First-principles data

Calculations on the (010) surface of Mg2Zn3S4Se [Cm] (3.9 Å film) with HSE yield an ionization potential of 6.99 eV.
With SCAN+rVV10, we obtain for the (010) surface plane of HgCu2GeSTe3 [No. 8] (8.5 Å thick layer) an ionization potential of 5.24 eV.
Calculations on I substituting for Te in Cu2HgSnTe4 [I-42m] (1 in 16) with SG4 (remark: doubtful: it includes the strain energy of another functional's geometry) yield a substitutional energy of 0.16 eV.
Calculations on RuO2 (ruthenium oxide) [No. 136] with GGA-PBEsol yield a formation energy per atom of -1.11 eV atom⁻¹. Experiment gives it a formation enthalpy of -305 kJ/mol.